Compound	Case	Method	Remark	Result
amorphous carbon-doped silicon oxide (SiCOH) with a methyl/Si molar ratio of one third (represented by Si30C10O55H30)	one H2O molecule, at one cell's bottleneck, centred 0.85 Å from the nearest atom of the undisturbed glass, closest contact H to O 1.95 Å, at the transition state	r2SCAN+rVV10	the glass is a bond-switching model; a lower path may be missing	net molecular charge (Bader) -0.02 e; maximum bond length in the molecule 0.969 Å; displacement of the most displaced atom of the amorphous host 1.91 Å; deformation energy of the glass 0.35 eV
B/P co-doped amorphous silica (3 B and 2 P per 14 Si, Si28B6P4O75 supercell)	one H2 molecule, at one cell's bottleneck, in a ring of 5 Si, 3 B, 2 P and 10 O atoms, centred 1.93 Å from the nearest atom of the undisturbed glass, closest contact H to O 2.23 Å, at the transition state	r2SCAN+rVV10	the glass is a bond-switching model	net molecular charge (Bader) 0.00 e; molecular bond length 0.744 Å; displacement of the most displaced atom of the amorphous host 0.46 Å; deformation energy of the glass 0.19 eV
low-density amorphous SiO2 network	one NH3 molecule, at one cell's lowest site, centred 2.45 Å from the nearest atom of the undisturbed glass, closest contact N to Si 2.00 Å, at rest	r2SCAN+rVV10	the glass is a bond-switching model	net molecular charge (Bader) 0.07 e; maximum bond length in the molecule 1.022 Å; displacement of the most displaced atom of the amorphous host 0.40 Å; deformation energy of the glass 1.05 eV
F-doped silicon oxide (SiOF) with 7 at.% F (amorphous Si36F8O68 model)	one HCl molecule, at one cell's lowest site, centred 3.23 Å from the nearest atom of the undisturbed glass, closest contact H to F 2.10 Å, at rest	r2SCAN+rVV10	the glass is a bond-switching model	net molecular charge (Bader) 0.02 e; molecular bond length 1.285 Å; displacement of the most displaced atom of the amorphous host 0.07 Å; deformation energy of the glass 0.02 eV
organosilicate glass (SiCOH) with two methyl groups to three Si (modelled as Si27C18O45H54)	one HF molecule, at one cell's bottleneck, centred 1.94 Å from the nearest atom of the undisturbed glass, closest contact H to O 2.08 Å, at the transition state	r2SCAN+rVV10	the glass is a bond-switching model; one of the path's saddles is unconfirmed, so the barrier may be too low; a lower path may be missing	net molecular charge (Bader) -0.04 e; molecular bond length 0.938 Å; displacement of the most displaced atom of the amorphous host 0.57 Å; deformation energy of the glass 0.10 eV
amorphous Si4O5N2	one Cl2 molecule, at one cell's bottleneck, in a ring of 8 Si, 2 N and 6 O atoms, centred 1.82 Å from the nearest atom of the undisturbed glass, closest contact Cl to O 2.64 Å, at the transition state	r2SCAN+rVV10	a learned potential made the glass; for the intact gas, which may also react with the glass	net molecular charge (Bader) -0.01 e; molecular bond length 1.966 Å; displacement of the most displaced atom of the amorphous host 0.76 Å; deformation energy of the glass 1.21 eV
a-SiOC (9 at.% C, H-free, Si42C10O64 supercell)	one CO2 molecule, at one cell's bottleneck, centred 2.83 Å from the nearest atom of the undisturbed glass, closest contact C to O 2.84 Å, at the transition state	r2SCAN+rVV10	the glass is a bond-switching model; for the intact gas, which may also react with the glass; one of the path's saddles is unconfirmed, so the barrier may be too low	net molecular charge (Bader) -0.01 e; maximum bond length in the molecule 1.169 Å; displacement of the most displaced atom of the amorphous host 0.04 Å; deformation energy of the glass 0.01 eV